| Crystal | Space group | System | Method | Remark | Result |
|---|---|---|---|---|---|
| Σ3 (112)[1-10] symmetric tilt grain boundary in CsCl-type NiAl | - | - | LAK + Landauer transport | the same calculation in r2SCAN missed its lab check on pure metals' clean boundaries | specific resistance 0.305 fΩ m²; mean electron reflection probability 24.2 %; Landauer conductance per area 0.7926 ×10¹⁵ S/m² |
| SiH$_{4}$* → SiH$_{3}$* + H* on Ru(0001) precovered with 11.8 Si/nm² | - | simulation cell of 1.02 nm² in the surface plane | harmonic transition-state theory on rev-vdW-DF2 | this method missed its lab check on clean surfaces' barriers; the surface itself rearranges; the layer rearranges into a lower form than its reference; the layer has a lower arrangement that the search missed | log10 of the backward rate constant in s⁻¹ (300 °C, per site at unit coverages) -1.8 |
| isolated system of one neutral silicon atom and one neutral iodine atom | - | most stable electronic state found, E = 0 for the dissociated atoms | scalar-relativistic MP2 | not checked against measurements | interaction energy (0.45 Å apart) 1859.2 eV; interaction energy (0.5 Å apart) 1388.1 eV; interaction energy (0.6 Å apart) 830.1 eV; interaction energy (0.7 Å apart) 506.7 eV; interaction energy (0.8 Å apart) 312.8 eV; interaction energy (0.9 Å apart) 200.5 eV |
| the aqueous equilibrium [Co(H2O)6]²⁺ + F⁻ ⇌ [CoF(H2O)5]⁺ + H2O | - | - | PBE0-D3(BJ)/SMD//B3LYP-D4 with 12 explicit outer waters | the same calculation in ωB97M-V/SMD missed its lab check; the method's mean absolute error on like measurements is 2.2 log units | log10 of the binding constant at 25 °C 3.1 |
| Mo(110) under a methylated silica monolayer that faces it with 4 hydroxyl groups per Si8O12 cell | - | a model of a low-k dielectric | rev-vdW-DF2 | not checked against measurements; an idealized interface | work of adhesion 0.329 J/m² |
| reaction SiCl$_{3}$(NH$_{2}$)(g) + e⁻ → SiCl$_{3}$⁺(g) + NH$_{2}$⁻(g) + e⁻ | - | - | CCSD(T)//ωB97X-D3(BJ) | not checked against measurements | thermochemical threshold energy at 0 K 11.82 eV |
| indium zinc oxide (amorphous, 1 In per 1 Zn) | - | Zn atom (bonded to 4 O; 3.33 Å from the defect) at interstitial H (charge -1; as H on metal; nearest metals Zn at 1.7 Å, Zn at 1.8 Å, In at 2.2 Å, Zn at 3.3 Å and Zn at 3.3 Å) | r2SCAN meta-GGA | such values missed their lab check; a learned potential made the glass; usually not the lowest form at this charge; includes a lasting rearrangement of the glass | quadrupole coupling C_Q of ⁶⁷Zn -23.9 MHz; field-gradient asymmetry η 0.49 |
| SiBr2 adsorbed on Si-terminated ZrSi2(021) (axes c < a < b) | - | - | optB88-vdW//rev-vdW-DF2 | the same calculation in rev-vdW-DF2 missed its lab check on binding energies; some starts fell apart, so it may be short-lived | harmonic free energy of adsorption at 10 Pa (200 °C) -1.00 eV; harmonic free energy of adsorption at 10 Pa (300 °C) -0.74 eV; harmonic free energy of adsorption at 10 Pa (400 °C) -0.48 eV |
| Zr(NEtMe)4 adsorbed on amorphous InGaZnO4 with 6.9 OH per nm² | - | coverage 0.43 per nm², reacted: ZrC12H33N4 (with H from the surface, on Ga and O) | HSE06-D3//r2SCAN+rVV10 | not checked against measurements; one small patch, and a learned potential made the glass; the surface is metastable, as it has a lower form; other products may be lower | reactive adsorption energy from the gas (negative if exothermic) -3.62 eV |
| Ta$_{30}$Ti$_{45}$N$_{25}$ (amorphous) | - | structure obtained by quenching the liquid | LDA on PBEsol geometries | one sample is partly crystalline; a learned potential made the glass | density of states at the Fermi level 0.74 states/(eV atom) |
| a-Al$_{2}$O$_{3}$ (7.2 OH/nm²) after the reaction O-H* + Ru(EtCp)2 → O-Ru(EtCp)* + EtCpH | - | reaction Ru(EtCp)* + H2 → RuH* + EtCpH, lateral cell area: 1.11 nm² | HSE06-D3(BJ)//r2SCAN+rVV10 | not checked against measurements; its electronic state is in doubt; one patch of a glass that a learned potential made; the reference surface relaxed to a lower form; the slab has a lower form | reaction energy (from the separated reactants to the separated products) 3.77 eV; desorption energy of the gaseous product 3.45 eV |
| the reaction CH3CH2CH3* → CH3CH2CH2* + H* on Ni/Si-terminated NiSi(111) | - | - | rev-vdW-DF2 | this method missed its lab check | activation barrier from the adsorbed reactant 1.17 eV; energy of the transition state relative to the gas-phase reactant 0.83 eV |
| TiN(111) capped by 1 ML O in the next-layer N positions, with one in three O bearing H | - | reaction O-H* + Zr(NMe2)4 → O-Zr(NMe2)3* + HNMe2 (Zr(NMe2)4 = tetrakis(dimethylamido)zirconium), lateral cell area: 0.93 nm² | optB88-vdW//r2SCAN+rVV10 | not checked against measurements | reaction energy (from the separated reactants to the separated products) -2.04 eV |
| gas-phase dissociative electron attachment e⁻ + Ru(C6H6)(chd) → Ru(C6H6)⁻ + chd | - | chd: 1,3-cyclohexadiene | PBE0-D3(BJ)//ωB97X-D3(BJ) | not checked against measurements | thermochemical threshold energy at 0 K 3.06 eV |
| gas-phase dissociation InH(OiPr) → InH + OiPr | - | - | PBE0-D3(BJ)//ωB97X-D3(BJ) | not checked against measurements | bond dissociation energy at 0 K 1.85 eV |
| gaseous YMe2 | - | name: dimethylyttrium | ωB97M-V without VV10//ωB97X-D3(BJ) | - | dipole moment 2.12 D |
| palladium atom replacing tungsten in a free-standing 2H-WS$_{2}$ monolayer | - | - | HSE06 hybrid DFT | - | most stable charge with Fermi level in mid gap 0.00 e; highest stable charge 1 e; lowest stable charge -1 e |
| Rh(C2H4)2Cp adsorbed on Rh(111) precovered with 12.7 H per nm² | - | simulation cell of 1.57 nm² in the surface plane | RPBE//rev-vdW-DF2 | the same calculation in rev-vdW-DF2 missed its lab check on clean surfaces | formation energy (against Rh(C2H4)2Cp(g)) 0.62 eV; change in adsorption energy from the clean surface (positive if weaker) 0.35 eV |
| hydroxylated hexagonal La$_{2}$O$_{3}$(0001) surface at a coverage of 10.0 OH nm⁻² | - | surface O atom (bonded to 2 La, and to Hf of the adsorbate; 0.2 Å below the adsorbate-free surface's top heavy atom; one of 2 alike) beside the adsorbed product of the step O-H* + O-Hf(NEtMe)3* → (O)2Hf(NEtMe)2* + HNEtMe (earlier: Hf(NEtMe)4 binds at O-H and loses NEtMe as HNEtMe), θ = 0.83 nm⁻² | r2SCAN ΔSCF on r2SCAN+rVV10 geometries | its lab check passed, but had no case like this; one of several forms of this termination; the surface is metastable, as it has a lower form; the product may have lower forms; a little less sure, as it converged slowly | core-level O 1s binding energy (from the vacuum level of the adsorbate-free surface, calibrated to one measured line) 532.52 eV |
| the gas-phase dissociative electron attachment e⁻ + CoF(OH) → Co(OH)⁻ + F | - | - | CCSD(T)//ωB97X-D3(BJ) | not checked against measurements | thermochemical threshold energy at 0 K 4.22 eV |
| interstitial Co in a-SiCN:H with 39 at.% H | - | charge state +1, averaged over cells | r2SCAN meta-GGA | the glass is a bond-switching model | Bader charge of Co (at the start of migration) 0.65 e; net spin moment (at the start of migration) 2 μB; distance from Co to its nearest atom (at the start of migration) 1.81 Å; strain energy of the glass (at the start of migration) 0.67 eV |
| SiI$_{4}$ on α-cristobalite SiO$_{2}$(101) with 2.4 trimethylsiloxy and 2.4 OH groups per nm² | - | coverage 0.61 × 10¹⁴ cm⁻², molecular state | r2SCAN+rVV10 | not checked against measurements; distant slab atoms move, so it may depend on the cell's size; one of several forms of this termination | adsorption energy (negative if bound) -0.51 eV |
| HfZrO$_{4}$ (HZO) | Pc | Hf-site Co ($\mathrm{Co_{Hf}}$), spin magnetic moments of 3 and 2 μB in charge states -2 and -3, respectively | DD-r2SCAN | the host itself traps this carrier about as well | transition level above valence band (-2/-3) 6.01 eV; transition level below conduction band (-2/-3) 0.32 eV |
| HfO2 | Pca21 | vacancy of Hf, in its lowest form at each charge | DD-r2SCAN | not checked against measurements | lowest principal value of the elastic dipole (positive if it expands the crystal) (charge -2, Fermi level at the valence band top) -2.0 eV; middle principal value of the elastic dipole (positive if it expands the crystal) (charge -2, Fermi level at the valence band top) 8.5 eV; highest principal value of the elastic dipole (positive if it expands the crystal) (charge -2, Fermi level at the valence band top) 18.7 eV |
| N(CH$_{3}$)$_{2}$* adlayer on Si–Ti-terminated C54-TiSi$_{2}$(131) (cell axes a < b < c) | - | simulation cell of 1.11 nm² in the surface plane | r2SCAN+rVV10//rev-vdW-DF2 | not checked against measurements; the surface itself rearranges; a forced packing, past saturation | mean formation energy per adsorbate (7.2 per nm², against CH4(g), NH3(g) and H2(g)) 2.41 eV |
| reaction Co(Cp)* → Co* + (Cp)* on Al/Co-terminated CoAl(110) | - | - | optB88-vdW//rev-vdW-DF2 | the same calculation in rev-vdW-DF2 missed its lab check; a much lower path may exist; DFT didn't follow the whole path | activation barrier from the adsorbed reactant 1.39 eV |
| aqueous-phase Si-O bond-breaking reaction between the HF$_{2}$⁻ anion and Si(OH)$_{3}$-OH | - | no further explicit waters, etchant at 1 mol/L, associative path | LC-ωPBE-D3(BJ)/SMD//B3LYP-D4 | this method missed its lab check; the change with temperature is unreliable; with so few waters the separated reactants lie too high, so the etchant seems too reactive | log10 of the Eyring rate per bond in s⁻¹ (80 °C, 1 mol/L of etchant) 6.2 |
| cubic cadmium(II) sulfide | F$\bar{4}$3m | As interstitial ($\mathrm{As_{i}}$) | DD-RSH-CAM | a lower state may be missing; this method missed its lab check | transition level above valence band (+1/0) 1.94 eV; transition level below conduction band (+1/0) 0.74 eV |
| otherwise hydrogen-covered silicon (001)-(2×1) surface with SB steps in the rebonded configuration | - | reaction AsCl3(g) → AsCl2* + Cl* (dissociative adsorption) at two neighbouring rebonded atoms at a step's foot (bare Si and bare Si), 4.73 nm² slab cell | r2SCAN+rVV10 | - | zero-point correction to the adsorption energy before reaction 0.02 eV; zero-point correction to the reaction energy (from the separated reactants to the product) 0.04 eV |
| SiCl$_{3}$CH$_{3}$/MoSi$_{2}$(10$\bar{1}$1) (hexagonal phase, Si termination) | - | - | optB88-vdW//rev-vdW-DF2 | the same calculation in rev-vdW-DF2 missed its lab check on binding energies | harmonic free energy of adsorption at 10 Pa (200 °C) 0.63 eV; harmonic free energy of adsorption at 10 Pa (300 °C) 0.87 eV; harmonic free energy of adsorption at 10 Pa (400 °C) 1.10 eV |
| gas-phase ligand exchange Ir(Me-amd)(CO)2 + BH3 → IrH(CO)2 + BH2N(C(CH3)(NCH3))(CH3) | - | Me-amd: N,N'-dimethylacetamidinate | PW6B95-D3(BJ)//ωB97X-D3(BJ) | not checked against measurements | reaction enthalpy at 298 K 17.2 kJ/mol |
| CoSi2 | Fm-3m | free-standing 1.13 nm thick (110) film, 6 atomic layers, with 5 O atoms/nm² adsorbed in an ordered layer on the top face, 300 K, current along [1-10] | r2SCAN meta-GGA | not checked against measurements | ballistic conductance per width 8.49 G₀/nm; ballistic conductance per cross-sectional area 0.584 ×10¹⁵ S/m²; ratio to the bulk's ballistic conductance per area 0.731; ratio to the bulk's conductivity (at the same constant relaxation time) 0.505; ratio to the clean film's ballistic conductance (along the same crystal direction) 0.899 |